First-principles data

| compound | symmetry | case | method | remark | result |
|---|---|---|---|---|---|
| La₆SbBi₅ | C2/m, No. 12 | - | HSE12s | - | near-Fermi-level density of states (DOS, window half-width ≈ 0.4 eV) 0.112 states/eV per atom |
| Al₃Pd₃PtSi | R3, No. 146 | - | r²SCAN | - | near-Fermi-level density of states (DOS, window half-width ≈ 0.4 eV) 0.250 states/eV per atom |
| Ni₄La₂GeP₃ | Cmm2, No. 35 | - | LDA | - | near-Fermi-level density of states (DOS, window half-width ≈ 0.4 eV) 0.529 states/eV per atom |
| Co2VSiGe | Cmcm | - | GGA-PBEsol | - | near-Fermi-level density of states (DOS, window half-width ≈ 0.4 eV) 0.982 states/eV per atom; degree of spin polarisation around EF 6.31 %; highest spin magnetic moment among all atomic sites 0.358 Bohr magnetons; E_mix (ref. Co₂VSi₂ and Co₂VGe₂, both I4/mmm) 3.820 meV/atom |
| ordered PtS₀.₇₅Te₁.₂₅ | P3m1, No. 156 | neutral platinum vacancy (V_{Pt}) (site 4 of 4), 36-atom supercell | r²SCAN+rVV10 | - | near-Fermi-level density of states (DOS, window half-width ≈ 0.4 eV) 0.372 states/eV per atom |
| La₂PTe | R3̄m, No. 166 | substitutional selenium on the tellurium site (Se_{Te}), 1 out of 7 | GGA-PBEsol | - | near-Fermi-level density of states (DOS, window half-width ≈ 0.4 eV) 0.415 states/eV per atom |
| Sc₅O₂ | C2/c, No. 15 | substitutional carbon on the oxygen site (C_{O}), x_C = 12.5% | GGA-PBEsol | - | near-Fermi-level density of states (DOS, window half-width ≈ 0.4 eV) 1.071 states/eV per atom |
| CuBa₂O₂F₂ | I4/mmm, No. 139 | neutral oxygen vacancy (V_{O}), 35-atom supercell | HSE06 | - | near-Fermi-level density of states (DOS, window half-width ≈ 0.4 eV) 0.069 states/eV per atom |
| Al₄ZnNi₂Ti | I4/mmm, No. 139 | substitutional zirconium on the titanium site (Zr_{Ti}), 1 out of 4 | r²SCAN | - | near-Fermi-level density of states (DOS, window half-width ≈ 0.4 eV) 0.401 states/eV per atom |
| omega-phase titanium | - | substitutional zirconium (Zr_{Ti}) (14-fold site), 1 out of 36 | HSE06 | - | near-Fermi-level density of states (DOS, window half-width ≈ 0.4 eV) 0.648 states/eV per atom |
| Hf₃Te₂ | I4/mmm, No. 139 | substitutional iron on the hafnium site (Fe_{Hf}) (13-fold site), 1 out of 15 | rVV10 | - | near-Fermi-level density of states (DOS, window half-width ≈ 0.4 eV) 0.640 states/eV per atom; degree of spin polarisation around EF -3.13 %; total spin magnetic moment of the cell 1.278 Bohr magnetons; highest spin magnetic moment among all atomic sites 1.996 Bohr magnetons |
| WTiGe₂Si₂ | F222, No. 22 | - | GGA-PBEsol | - | near-Fermi-level density of states (DOS, window half-width ≈ 0.4 eV) 0.400 states/eV per atom; GH 104.9 GPa; VRH Young's modulus 260.7 GPa; ν_VRH 0.242; longitudinal wave speed cL in a polycrystal 6.072 km s⁻¹; polycrystalline transverse sound velocity 3.542 km s⁻¹ |
| Ag2V3S6Te | P-62m | Cu substituting for Ag, 1 in 6 | r²SCAN+SOC | - | near-Fermi-level density of states (DOS, window half-width ≈ 0.4 eV) 0.445 states/eV per atom |
| V6CrGa | Pm-3 | - | AM05 | - | near-Fermi-level density of states (DOS, window half-width ≈ 0.4 eV) 1.085 states/eV per atom |
| WHfSi | Pnma, No. 62 | substitutional indium on the silicon site (In_{Si}), 1 out of 8 | HSE06 | - | near-Fermi-level density of states (DOS, window half-width ≈ 0.4 eV) 0.282 states/eV per atom |
| Au2Zn2In | I4/mmm | neutral In vacancy, 25-atom cell | GGA-PBEsol | - | near-Fermi-level density of states (DOS, window half-width ≈ 0.4 eV) 0.303 states/eV per atom |
| Al₃Rh₄Ti | P4/mmm, No. 123 | neutral aluminum vacancy (V_{Al}) (site 3 of 3), 32-atom supercell | HSE06 | - | near-Fermi-level density of states (DOS, window half-width ≈ 0.4 eV) 0.238 states/eV per atom |
| beta-nickel monoaluminide | - | substitutional ruthenium on the nickel site (Ru_{Ni}), 1 out of 16 | HSE06 | - | near-Fermi-level density of states (DOS, window half-width ≈ 0.4 eV) 0.295 states/eV per atom |
| PdCsTe | C2/m, No. 12 | neutral cesium vacancy (V_{Cs}), 36-atom supercell | HSE06 | - | near-Fermi-level density of states (DOS, window half-width ≈ 0.4 eV) 0.266 states/eV per atom |
| CuLa₃N₃ | P4/mmm, No. 123 | - | HSE06 | - | near-Fermi-level density of states (DOS, window half-width ≈ 0.4 eV) 0.184 states/eV per atom |
| Ti₃S | Cmcm, No. 63 | substitutional phosphorus on the sulfur site (P_{S}), 1 out of 6 | r²SCAN+D3(BJ)-ATM | - | near-Fermi-level density of states (DOS, window half-width ≈ 0.4 eV) 0.722 states/eV per atom |
| Zn₇V | Fm3̄m, No. 225 | substitutional chromium on the vanadium site (Cr_{V}), 1 out of 4 | r²SCAN+rVV10 | doubtful | near-Fermi-level density of states (DOS, window half-width ≈ 0.4 eV) 0.337 states/eV per atom; degree of spin polarisation around EF -12.78 %; total spin magnetic moment of the cell 2.34 Bohr magnetons; highest spin magnetic moment among all atomic sites 3.121 Bohr magnetons |
| CdZnHfMg | Pmmm, No. 47 | - | GAM | - | near-Fermi-level density of states (DOS, window half-width ≈ 0.4 eV) 0.441 states/eV per atom; E_mix (ref. MgHfZn₂ and MgHfCd₂, both P4/mmm) 27.59 meV/atom |
| Ga₄Pt₄La₃ | C2/m, No. 12 | substitutional nickel on the platinum site (Ni_{Pt}) (6-fold site), 1 out of 12 | optB88-vdW | - | near-Fermi-level density of states (DOS, window half-width ≈ 0.4 eV) 0.505 states/eV per atom |
| CoMn₂Cr | P4/mmm, No. 123 | neutral manganese-on-cobalt antisite (Mn_{Co}), 32-atom supercell | GGA-PBEsol | doubtful | near-Fermi-level density of states (DOS, window half-width ≈ 0.4 eV) 0.834 states/eV per atom; degree of spin polarisation around EF 35.59 %; total spin magnetic moment of the cell 35.88 Bohr magnetons; highest spin magnetic moment among all atomic sites 2.283 Bohr magnetons |
| FeV₃ | Pm3̄n, No. 223 | - | r²SCAN | - | near-Fermi-level density of states (DOS, window half-width ≈ 0.4 eV) 0.780 states/eV per atom |
| Ca3ZrTa3N8 | R-3m | neutral Ta vacancy, 30-atom cell | SOGGA | - | near-Fermi-level density of states (DOS, window half-width ≈ 0.4 eV) 0.318 states/eV per atom |
| TaMo | P4/nmm | neutral Mo vacancy (14-fold site), 32-atom cell | HSE06 | - | near-Fermi-level density of states (DOS, window half-width ≈ 0.4 eV) 0.662 states/eV per atom |
| GaTiSr₂O₆ | Fm3̄m, No. 225 | neutral oxygen self-interstitial (Oᵢ), 30-atom supercell | GGA-PBEsol | doubtful: the average over energy may be far from the value at the Fermi level itself, and can even change the other way | near-Fermi-level density of states (DOS, window half-width ≈ 0.4 eV) 0.366 states/eV per atom |
| CaCuAl | I4/mmm | neutral Ca vacancy, 30-atom cell | LDA | - | near-Fermi-level density of states (DOS, window half-width ≈ 0.4 eV) 0.441 states/eV per atom |
| Sr2Pd4In3Ga | P-4m2 | Ca substituting for Sr, 1 in 8 | HSE06 | - | near-Fermi-level density of states (DOS, window half-width ≈ 0.4 eV) 0.391 states/eV per atom |
| FeTaSi | Pnma, No. 62 | - | HSE06 | - | near-Fermi-level density of states (DOS, window half-width ≈ 0.4 eV) 0.445 states/eV per atom |